Computed values

RPBE predicts that a neutral As interstitial (As_i) in GaAs (gallium arsenide) (32-atom host supercell) (remark: doubtful) has a total spin moment per cell of 0.926 μB.

r2SCAN gives Al substituting for Sn (site 1 of 2) in SnSi2Ge3 (space group P3m1) (1 in 8) (remark: doubtful: the moment doesn't fit the electron count, so bands are partly filled on this k-mesh) a total spin moment per cell of 0.603 μB and a maximum site-projected spin moment of 0.027 μB.

PBE+D3(BJ) predicts that substitutional Si on the Ga site (SiGa) (site 4 of 4) in trigonal Ga2SeS (space group No. 156) (1-in-16 replacement) (remark: doubtful) has a total spin moment per cell of 0.333 μB and a maximum site-projected spin moment of 0.028 μB.

PBE+U predicts that N substituting for O (next to 3 In and 1 Zn) in CdZnIn4O8 (space group F-43m) (12.5% N) has a total spin moment per cell of 1 μB and a maximum site-projected spin moment of 0.511 μB.

r2SCAN gives Ga substituting for Pb (7-fold site) in SrCa2MgPb2 (space group Pmn21) (25% Ga) (remark: doubtful) a total spin moment per cell of 0.392 μB and a maximum site-projected spin moment of 0.064 μB.

PBE0 predicts that neutral Te on the Ge site (TeGe) in α-germanium telluride (+1.6% biaxial strain in the (0001) plane, 32-atom supercell) has a total spin moment per cell of 2 μB and a maximum site-projected spin moment of 0.479 μB.

revPBE predicts that a neutral O vacancy (VO) (next to 1 Ti) in tetragonal barium titanate (space group No. 99) (30-atom host supercell) has a total spin moment per cell of 1.925 μB and a maximum site-projected spin moment of 0.379 μB.

PBE predicts that a neutral Zr vacancy in monoclinic ZrO2 (space group P21/c) (24-atom cell) (remark: doubtful: the moment doesn't fit the electron count, so bands are partly filled on this k-mesh) has a total spin moment per cell of 2.28 μB and a maximum site-projected spin moment of 0.701 μB.

PBEsol gives neutral Fe on the Bi site (FeBi) (site 1 of 2) in rhombohedral LaBi2FeO6 (space group No. 146) (30-atom host supercell) a total spin moment per cell of 20 μB and a maximum site-projected spin moment of 3.941 μB.

PBE gives neutral Sb on the Zn site (SbZn) in chalcopyrite zinc tin antimonide (32-atom host supercell) (remark: doubtful) a total spin moment per cell of 0.000 μB and a maximum site-projected spin moment of 0.000 μB.

LDA gives a neutral Li vacancy (VLi) in rhombohedral Li2SbNbO6 (space group No. 148) (40-atom host supercell) a total spin moment per cell of 0.999 μB and a maximum site-projected spin moment of 0.090 μB.

r2SCAN predicts that neutral Te on the Cr site (TeCr) in a sheet of GeCrTe3 (30-atom host supercell) has a total spin moment per cell of 16 μB and a maximum site-projected spin moment of 3.452 μB.

PBEsol gives a neutral N interstitial (N_i) in monoclinic MnSe (manganese selenide) (space group No. 12) (+2% biaxial strain in the (11-20) plane, 36-atom supercell) (remark: doubtful) a total spin moment per cell of 0.333 μB and a maximum site-projected spin moment of 4.085 μB.

r2SCAN gives a neutral Cl vacancy (VCl) in matlockite-type BaFCl (24-atom host supercell) a total spin moment per cell of 1 μB and a maximum site-projected spin moment of 0.018 μB.

r2SCAN gives Ni substituting for Cr in CrF3 (space group R-3c) (1 in 8) a total spin moment per cell of 22 μB and a maximum site-projected spin moment of 2.849 μB.

PBEsol gives a neutral Si vacancy (site 1 of 2) in HfGeSi2O8 (space group C2) (24-atom cell) a total spin moment per cell of 4 μB and a maximum site-projected spin moment of 0.573 μB.

PBEsol predicts that N substituting for O in LiAlO2 (space group P41212) (12.5% N) has a total spin moment per cell of 1 μB and a maximum site-projected spin moment of 0.683 μB.

PBEsol predicts that substitutional Ge on the N site (GeN) (site 3 of 6) in trigonal InGa3Al2N6 (space group No. 156) (1-in-18 replacement) (remark: doubtful: the moment doesn't fit the electron count, so bands are partly filled on this k-mesh) has a total spin moment per cell of 0.625 μB and a maximum site-projected spin moment of 0.069 μB.

PBE gives substitutional Ta on the Ti site (TaTi) (site 1 of 3) in trigonal TiSiC2 (space group No. 156) (1-in-9 replacement) a total spin moment per cell of 1 μB and a maximum site-projected spin moment of 0.081 μB.

PBE predicts that neutral S on the W site (SW) in tetragonal WS3 (tungsten trisulfide) (space group No. 130) (32-atom host supercell) (remark: doubtful) has a total spin moment per cell of 0.223 μB and a maximum site-projected spin moment of 0.076 μB.

r2SCAN gives neutral Al on the Ru site (AlRu) in tetragonal RuAl2 (space group No. 139) (27-atom host supercell) (remark: doubtful) a total spin moment per cell of 0.257 μB and a maximum site-projected spin moment of 0.052 μB.

PBE gives a neutral Ga vacancy in wurtzite GaP (space group P63mc) (36-atom cell) a total spin moment per cell of 0.965 μB and a maximum site-projected spin moment of 0.133 μB.

PBE0 predicts that a neutral Ga vacancy (VGa) in trigonal GaAlP2 (space group No. 156) (36-atom host supercell) (remark: doubtful) has a total spin moment per cell of 3 μB.

PBE gives a neutral In vacancy in HInO2 (space group Pmn21) (32-atom cell) a total spin moment per cell of 3 μB and a maximum site-projected spin moment of 0.491 μB.